DFT results

At the r²SCAN level, Li2CaMgCl6 (R3) shows a calculated Eg of 6.5 eV.

At the r²SCAN level, Li2Ra2MoO6 (R-3m) shows a nuclear quadrupole resonance (NQR) frequency of lithium-7 of 0.271 MHz and a quadrupole coupling constant CQ of ⁷Li of 0.543 MHz.

According to r2SCAN+rVV10, Pt6HgIn5 (P-62m) has a volume per atom of 20 Å3/atom.

According to PBEsol, of the electrons alone, at long wavelengths, Ca2Pb7F18 (P4_2/mnm) has an index of refraction of 1.787 and a refractive index anisotropy (Δn) of 0.000.